DFT results

Task: estimate the r2SCAN on HSE06 geometries result for the Pt_{Al} defect in corundum (Al2O3) (charge 0, spin 1/2, about C1 symmetry, nucleus: O with 3 Al at 1.81 to 1.96 Å and 1 Pt at 2.19 Å, 2.19 Å from the atom with the most spin).
Answer: nuclear quadrupole coupling constant of ¹⁷O 2.15 MHz and Voronoi spin population of the atom 0.159 electrons

Task: estimate the ωB97M-V//r2SCAN+rVV10 result for the reaction Ti(tfac)2* + Htfac(g) → Ti(tfac)3* + H* (on O) (tfac = trifluoroacetylacetonate) at a top Ti atom (originally bonded to 5 O) on bare rutile TiO2(110) (1.15 nm² cell) (remark: not checked against measurements; a state may be metastable; crowded by its periodic images; sensitive to the slab's thickness).
Answer: reaction energy of the ligand's uptake -0.67 eV

Task: estimate the r2SCAN+rVV10//rev-vdW-DF2 result for the elementary step CH3OH* → CH3* + OH* on Ru(0001) at an O precoverage of 11.8 nm⁻² (periodic surface cell of 1.02 square nanometres) (remark: the same calculation in rev-vdW-DF2 missed its lab check on clean surfaces' barriers; the barrier may be too high, as the path starts above the reactants' lowest state).
Answer: E_a from the adsorbed reactant 2.32 eV, reverse activation energy relative to the separately adsorbed products 1.88 eV, transition-state energy relative to the gas-phase reactant 1.35 eV and transition-state energy relative to that on the clean surface, both referenced to the gas phase 0.45 eV

Task: estimate the rev-vdW-DF2 result for Si2H6 adsorbed on Ni/Si-terminated NiSi(111) precovered with 8.6 CO per nm² (1.16 nm² cell) (remark: the surface itself rearranges).
Answer: max. Si-H bond length (adsorbate) 1.51 Å and Si–Si bond distance in the adsorbate 2.35 Å

Task: estimate the B3LYP-D4/C-PCM result for the first transition state in the aqueous cleavage of the Sn-O bond of Sn(OH)F2-OSn(OH)3 (a cluster model of SnO2) by F⁻ (3 further explicit waters, etchant at 1 mol/L, a path on which the metal first binds the new group; at this point: Sn-F forms and H transfer) (remark: the vibrations don't confirm a saddle).
Answer: length of the Sn–O bond to the leaving group 2.098 Å, magnitude of the imaginary wavenumber 22 cm-1, length of the partially formed Sn-F bond 3.424 Å and forming bond–leaving group bond angle 91 degrees

Q: What does PBEsol ΔSCF on r2SCAN+rVV10 geometries give for an O atom (bonded to C and Si, and to Mo of the surface; one of 3 alike) of intact adsorbed Si(nPr)(OMe)3 on pristine molybdenum (110) substrate (adsorption density 0.65 nm⁻²) (remark: its lab check passed, but had no case like this; at best metastable, as a reacted form is lower)?
A: The O 1s binding energy (referenced to the Fermi level, calibrated to one measured line) is 533.49 eV.

Task: estimate the optB88-vdW on rev-vdW-DF2 geometries result for an ordered monolayer of the phosphonic acid C12H27O3P (R-PO(OH)2 → RPO3H* + ½ H2, R = dodecyl) on bare Nb(110) (4.34 molecules per nm², 1 per cell) (remark: not checked against measurements; noisy by about 0.05 eV).
Answer: substrate work function before coating 4.71 eV

Task: estimate the optB86b-vdW on r2SCAN geometries result for Mg impurity in hafnium nitride HfN in Fm-3m (element-rich limits at μ_i = μ_i(pure element) or where a vacancy formation energy reaches zero, other compounds neglected) (remark: the same calculation in r2SCAN missed its lab check).
Answer: Hf-rich equilibrium activation enthalpy of diffusion via V_Hf, with its most stable site as the zero of energy 6.08 eV and Q (V_Hf mechanism, equilibrium, N-rich, from the most stable site) 4.42 eV

Q: What does r2SCAN on HSE06 geometries give for the Ge_{P} defect in ZB InP (charge 0, spin 1/2, about C1 symmetry, nucleus: In with 3 P at 2.56 to 2.57 Å and 1 Ge at 2.57 Å, 2.57 Å from the atom with the most spin) (remark: sensitive to the k-mesh; the isotropic part lacks core polarization; in a test radical the isotropic part was over 25% off the all-electron value)?
A: The isotropic part of the ¹¹⁵In hyperfine interaction is -67.4 MHz and the anisotropic ¹¹⁵In hyperfine interaction constant b (A∥ = a + 2b) is -1.73 MHz.

Task: estimate the r²SCAN result for nitrogen-doped polar orthorhombic Hf0.5Zr0.5O2 (space group Pca2_1), N on 3.12% of anion sites, compensating V_O on 1.56% of O sites (lattice-matched to the polar phase's (001) plane under 0% biaxial strain, own minimum-energy orientation, cation disorder from a single Hf16Zr16O61N2 SQS) (remark: not checked against measurements).
Answer: shortest pseudocubic lattice parameter 5.053 Å, length of the middle pseudocubic axis 5.095 Å and largest pseudocubic lattice parameter 5.262 Å

Q: What does PBEsol ΔSCF on r2SCAN+rVV10 geometries give for an O atom (in CHO2; bonded to C, and to 2 Y of the surface) of reacted HCOOH (split into CHO2 (on Y) and H (on O)) on bixbyite Y2O3(111) fluorinated to 3.1 bridge-bonded F atoms nm⁻² (adsorption density 0.52 nm⁻²) (remark: not checked against measurements; other products may be lower)?
A: The O 1s binding energy minus that of O bonded to C in gaseous HCOOH is -2.01 eV.

Q: What does harmonic transition-state theory on rev-vdW-DF2 give for the conversion of adsorbed Si2H6 to adsorbed SiH3SiH2 plus adsorbed hydrogen on Rh(111) covered beforehand by 1.3 hfac per nm² (1.57 nm² cell, hfac: hexafluoroacetylacetonate) (remark: this method missed its lab check on clean surfaces' barriers; no saddle was found on the path; further bonds break past the saddle)?
A: The log10 of the reverse rate coefficient in s⁻¹ per surface site at 300 °C, for unit coverages of the reacting species is -13.1 and the log10 of the unblocked reaction probability per gas-surface encounter at 300 °C (no blocking by the layer) is -0.7.

Task: estimate the LAK with a full core hole on r2SCAN geometries result for an O atom (of a hydroxyl; neighbours Ga at 1.83 Å (which has 4 O), Ga at 1.92 Å (5 O); H at 1.013 Å; 1.01 Å from the defect) at interstitial H (charge +1; as a hydroxyl; nearest metals Zn at 2.5 Å, Ga at 2.5 Å, Ga at 2.5 Å, Ga at 2.6 Å and Zn at 2.8 Å) in a-GaZnO (Ga:Zn = 1:1) (broadening width 1 eV, energies corrected to reproduce the experimental peak in ZnO) (remark: such values missed their lab check; a learned potential made the glass; includes a lasting rearrangement of the glass).
Answer: O K-edge absorption onset at a cross section of 0.25 Mb 533.97 eV, centre of gravity of the oxygen K-edge X-ray absorption spectrum over 528–548 eV 540.08 eV, energy position of peak 1 of 3 in the O K-edge X-ray absorption near-edge structure 535.5 eV, hν at the 2nd of 3 O K-edge absorption maxima 539.3 eV and energy position of peak 3 of 3 in the O K-edge absorption spectrum 541.5 eV

Q: What does r2SCAN + T-matrix and Boltzmann transport give for Hf on In's site in wurtzite InN in P63mc (charge +1, no free-carrier scattering, 1e20 defects/cm³, averaged over directions) (remark: this method missed its lab check on dopants that give free carriers; the defect's scattering is probably a little low)?
A: The κ_lat at 300 K with the defect modeled as a pure force-constant perturbation is 88.9 W/(m·K).

Q: What does r2SCAN with a full core hole give for an O atom (neighbours Zn at 2.07 Å (which has 4 O), Zn at 2.07 Å (4 O), In at 2.10 Å (5 O), In at 2.11 Å (6 O)) in amorphous In-Zn oxide (In:Zn = 2:1) (defect-free, quenched sample 2, 1 eV broadening, energy scale calibrated to ZnO's measured peak) (remark: such values missed their lab check; a learned potential made the glass)?
A: The O K-edge absorption onset at a cross section of 0.25 Mb is 531.23 eV, the centre of gravity of the oxygen K-edge X-ray absorption spectrum over 528–548 eV is 538.70 eV, the energy position of peak 1 of 4 in the O K-edge X-ray absorption near-edge structure is 533.0 eV, the hν at the 2nd of 4 O K-edge absorption maxima is 537.2 eV, the energy position of peak 3 of 4 in the O K-edge absorption spectrum is 539.1 eV and the O K-edge XANES peak energy (peak 4 of 4) is 544.4 eV.

Task: estimate the r²SCAN result for Ni3Sn4 in C2/m (Ni3Sn4-type structure, axes b < c < a, β = 105°, in shear on (100) along [010], other stresses relaxed).
Answer: bond distance r_Ni–Sn (bond with the largest elongation, shear strain 17.5%) 2.819 Å, bond distance r_Ni–Sn (bond with the largest elongation, shear strain 21%) 2.876 Å, bond distance r_Ni–Sn (bond with the largest elongation, shear strain 24.5%) 2.941 Å, bond distance r_Ni–Sn (bond with the largest elongation, shear strain 26.2%) 2.978 Å and bond distance r_Ni–Sn (bond with the largest elongation, shear strain 28%) 3.234 Å